Crystal & Space group & System & Theory & Result \\
\hline
Sc$_{3}$Zn$_{7}$Ga$_{2}$ & C2/m, #12 & - & MACE-MPA-0 (machine-learned potential) & lowest q = 0 optical phonon frequency ν$_{opt}$ (minus sign if imaginary) 54.08 cm-1 \\
Na$_{2}$ZrTeO$_{6}$ & R$\bar{3}$, #148 & substitutional tantalum on the zirconium site, 1 in 4 & MGGAC & power reflection coefficient at 589 nm 7.296 %; n at 589 nm 1.735; absorption index k at 589 nm 0.076; n at 193 nm 2.037; absorption index k at 193 nm 1.120 \\